Compound, Symmetry, Method, Largest clamped Pockels coefficient r [pm/V], Clamped n³r in the best direction [pm/V], Largest clamped n³r over the permittivity along the field [pm/V]
Cs2Nb3TcO12, R3m, "at 0 K, r²SCAN", 41.04, 458.3, 10.19